Computed values

Task: estimate the transition-state theory on rev-vdW-DF2//r²SCAN+rVV10 result for HfI4 adsorbed on a full inhibitor layer of trimethoxy(propyl)silane (bound by Si(nPr)(OMe)3 → SiC6H15O3* + ½ H2; 1.9 per nm²) on bare Ru(0001) surface (surface cell area 1.57 nm²) (remark: not checked against measurements; with estimated vibrations).
Answer: Ea(molecular desorption, 250 °C) in the Arrhenius rate law 0.50 eV, log10 of the rate constant for non-dissociative desorption in s⁻¹ at 150 °C 11.8 and log10 of the rate constant for non-dissociative desorption in s⁻¹ at 250 °C 13.0

Task: estimate the harmonic transition-state theory on optB88-vdW//rev-vdW-DF2 result for the reaction of adsorbed cyclo[CCCH2CH2CCHCHCH2] with adsorbed O to adsorbed cyclo[CCCH2CHCCHCHCH2] and OH on Rh(211) (remark: the same calculation in rev-vdW-DF2 missed its lab check on barriers).
Answer: base-10 logarithm of the per-site forward rate constant in s⁻¹ at 200 °C and unit coverages 0.8, base-10 logarithm of the per-site forward rate constant in s⁻¹ at 300 °C and unit coverages 3.0, base-10 logarithm of the per-site forward rate constant in s⁻¹ at 400 °C and unit coverages 4.5 and log10 of the reverse rate constant in s⁻¹ at 300 °C, per site at unit coverages 0.9

Q: What does DD-PBE0 on HSE06 geometries give for the H_i–N_O center in hafnon (hafnium orthosilicate) (charge -1, spin 1/2, about C1 symmetry, nucleus: O with 1 Si at 1.61 Å and 2 Hf at 2.21 Å, 2.21 Å from the atom with the most spin) (remark: this charge is never the stable one)?
A: The ¹⁷O isotropic hyperfine coupling constant is 6.29 MHz, the anisotropic ¹⁷O hyperfine coupling constant b (A∥ = a + 2b) is -1.75 MHz, the ¹⁷O NQCC is -2.60 MHz and the spin-up minus spin-down electron count in the atom's Voronoi cell is 0.044 electrons.

Task: estimate the PBEsol result for monoclinic Hf0.5Zr0.5O2, space group P21/c, with Y on 12.5% and Ta on 12.5% of cation sites (no applied stress, one SQS realization with cell contents Hf12Zr12Y4Ta4O64) (remark: not checked against measurements).
Answer: E − E_Pca2_1 -40.2 meV per formula unit